At the PET-OMat-S+D3(BJ) (machine-learned potential) level, Ca2PI (R-3m) (-2.4% biaxial strain in the (11-20) plane) shows an isotropic average of the lattice thermal conductivity tensor at room temperature of 3.956 W m⁻¹ K⁻¹, a 300 K lattice thermal conductivity (LTC) transverse to the c axis of 4.443 W m⁻¹ K⁻¹, a lattice thermal conductivity parallel to c (300 K) of 2.981 W m⁻¹ K⁻¹ and a Tr(κ_L)/3 at room temperature with zero isotopic mass variance of 3.974 W m⁻¹ K⁻¹.

At the PET-OMat-S (machine-learned potential) level, cubic gallium arsenide (+1.2% uniaxial strain along [110]) shows an isotropic average of the lattice thermal conductivity tensor at room temperature of 30.79 W m⁻¹ K⁻¹ and a Tr(κ_L)/3 at room temperature with zero isotopic mass variance of 31.41 W m⁻¹ K⁻¹. In experiments on unstrained GaAs (zincblende, F-43m), the thermal conductivity is 44 W/(m K) (298 K).

According to PET-OMAD-S (machine-learned potential), ordered Sc0.5Al0.5N (P-4m2) has an isotropic average of the lattice thermal conductivity tensor at room temperature of 94.92 W m⁻¹ K⁻¹, a 300 K lattice thermal conductivity (LTC) transverse to the c axis of 109.2 W m⁻¹ K⁻¹, a lattice thermal conductivity parallel to c (300 K) of 66.32 W m⁻¹ K⁻¹ and a Tr(κ_L)/3 at room temperature with zero isotopic mass variance of 95.00 W m⁻¹ K⁻¹.

According to PET-OMAD-S+D3(BJ) (machine-learned potential), ZnSiN2 (P3m1) (remark: doubtful) has an isotropic average of the lattice thermal conductivity tensor at room temperature of 59.59 W m⁻¹ K⁻¹, a 300 K lattice thermal conductivity (LTC) transverse to the c axis of 66.22 W m⁻¹ K⁻¹, a lattice thermal conductivity parallel to c (300 K) of 46.33 W m⁻¹ K⁻¹ and a Tr(κ_L)/3 at room temperature with zero isotopic mass variance of 69.05 W m⁻¹ K⁻¹.